Calculated properties

Cl5HgMnNa in #15 by HSE06 -> sizes of the largest moments within atomic spheres (Mn) 4.33 μB
IrK3O6Pb in #167 by HSE06 -> sizes of the largest moments within atomic spheres (Ir) 0.93 μB, sizes of the largest moments within atomic spheres (O) 0.11 μB
C32H20Cl4Cu2N2O8 in #12 by HSE06 -> sizes of the largest moments within atomic spheres (Cu) 0.76 μB
FeNaO6Sr3 in #167 by HSE06 -> sizes of the largest moments within atomic spheres (Fe) 2.82 μB